Simulation summary

* amorphous InGaZnO4, O atom (of a hydroxyl; neighbours In at 2.18 Å (which has 5 O), In at 2.23 Å (6 O), In at 2.52 Å (6 O); H at 0.970 Å; 0.97 Å from the defect) at interstitial H (charge +1; as a hydroxyl; nearest metals In at 2.6 Å, In at 2.6 Å, In at 2.8 Å, Ga at 3.3 Å and In at 3.3 Å): LAK ΔSCF on r2SCAN geometries (remark: a learned potential made the glass; without the cell's charged background, about 0.2 eV higher per unit of positive charge) core-level O 1s binding-energy shift (relative to its element's mean in the defect-free film) 2.00 eV